First-principles data

compound	symmetry	case	functional	isotropic ¹³C hyperfine coupling a [MHz]	axial ¹³C hyperfine coupling b (A∥ = a + 2b) [MHz]	net spin on the atom (in its Voronoi cell) [electrons]	net p spin on the atom (in its PAW sphere) [electrons]
4H-SiC	P63mc	Mo on Si's site, 4H polytype, charge +1, spin 1/2, on the quasi-cubic site of Si, about Cs symmetry, nucleus: C with 4 Si at 1.88 to 1.89 Å, 4.84 Å from the atom with the most spin, mean of 2 alike	HSE06	2.32	0.49	0.004	0.002